HSE06 hybrid DFT run on B-Ta2O5 (C2/c, no. 15), Ir substitutional on Ta (Ir_Ta) finished: shortest Ir–O separation, defect charge -2 = 1.95 Å, magnitude of the Ir displacement from its lattice site for defect charge -2 = 0.20 Å